First-principles data

compound; space group; theory; result
monoclinic Cu3Au4Al2; C2/m; DFT (r2SCAN); "field gradient Vzz (Al) -0.69 ×10²¹ V/m²; field gradient's asymmetry (Al) 0.16; quadrupole coupling size (Al) 2.46 MHz; highest NQR line (Al) 0.735 MHz"
CsSnBO3; P213; DFT (r2SCAN); "field gradient Vzz (Cs) 6.72 ×10²¹ V/m²; field gradient's asymmetry (Cs) 0.00; quadrupole coupling size (Cs) 0.557 MHz; highest NQR line (Cs) 0.119 MHz; field gradient Vzz (Sn) -26.2 ×10²¹ V/m²; field gradient's asymmetry (Sn) 0.00"